Simulation summary

[r2SCAN] beta-trisilicon tetranitride (P63/m), carbon dopant on a nitrogen site neighboring a titanium dopant on a silicon site, charge state -1, at the N site coordinated by 3 Si at 1.73–1.74 Å: average net Bader charge of 2 nitrogen atoms at a distance of 3.6 Å from the defect centre = -2.31 e, atoms-in-molecules (AIM) charge of one nitrogen atom 3.9 Å from the defect's center = -2.32 e
[r2SCAN on r2SCAN+rVV10 geometries] bare AlN(10-10), surface N atom (bonded to 4 Al; 0.1 Å below the adsorbate-free surface's top heavy atom) beside reacted NF3 (split into N (on N) and 3 × F (on Al)), coverage 1.08 per nm² (remark: other products may be lower): initial-state Bader charge of N (no core hole) = -2.39 e, q_Bader(N) with the core hole (hole charge included) = -1.75 e
[r2SCAN on r2SCAN+rVV10 geometries] amorphous SiO2 with 4.1 OH groups/nm², N atom (in C6H14NSi; bonded to 2 C and Si; accepting an H bond from O) of the adsorbed product of the step O-H* + SiMe3(NC4H8) → O-SiMe2(NC4H8)* + CH4, adsorbate coverage of 0.69 per nm² (remark: one small patch, and a learned potential made the glass; the surface is metastable, as it has a lower form; the product may have lower forms): initial-state Bader charge of N (no core hole) = -1.46 e, q_Bader(N) with the core hole (hole charge included) = -1.30 e, gain in QTAIM electron population of the adsorbate due to the core hole (exaggerates the charge transfer) = 0.14